DFT (r2SCAN) run on copper (space group Fm-3m, #225), Ni_Cu-C_i pair, 108-site cell, d_pair = 3.13 Å, 3 host neighbors in common, CN(C–Cu) = 6 (remark: not checked against measurements; may not be converged with the k-mesh) finished: binding energy of the complex (positive if association is favoured) = -0.044 eV